{"compound": "reaction SiCl4* → SiCl3* + Cl* on Si-terminated MnP-type RhSi(011) (axes b < a < c) precovered with 3.8 PF3 per nm²", "system": "1.58 nm² surface supercell", "method": "optB88-vdW//rev-vdW-DF2", "remark": "the same calculation in rev-vdW-DF2 missed its lab check on clean surfaces' barriers", "activation barrier relative to the adsorbed reactant [eV]": 1.32, "apparent activation energy relative to the gas-phase reactant [eV]": 0.71, "difference in gas-referenced transition-state energy between the covered and clean surfaces (covered − clean) [eV]": 0.39}
{"compound": "reaction TiF4* → TiF3* + F* on Al-terminated γ-TiAl(110) precovered with 17.5 Al per nm²", "system": "1.37 nm² surface supercell", "method": "r2SCAN+rVV10//rev-vdW-DF2", "remark": "the same calculation in rev-vdW-DF2 missed its lab check on clean surfaces' barriers; the saddle has no imaginary mode on a rigid slab; the slab's lower magnetic state isn't used", "activation barrier relative to the adsorbed reactant [eV]": 0.92, "apparent activation energy relative to the gas-phase reactant [eV]": -1.16, "difference in gas-referenced transition-state energy between the covered and clean surfaces (covered − clean) [eV]": 0.49}